DFT results

* amorphous GaZnO_x (Ga/Zn = 5/1), Ga atom (bonded to 4 O; 3.74 Å from the defect) at interstitial H (charge -1; as a hydroxyl; nearest metals Ga at 2.4 Å, Zn at 2.5 Å, Zn at 2.5 Å, Ga at 2.6 Å and Ga at 2.7 Å): r²SCAN (remark: such values missed their lab check; a learned potential made the glass; metals trap two of the electrons; includes a lasting rearrangement of the glass) ⁷¹Ga QCC (C_Q) 10.4 MHz, asymmetry ηQ of the quadrupole coupling tensor 0.73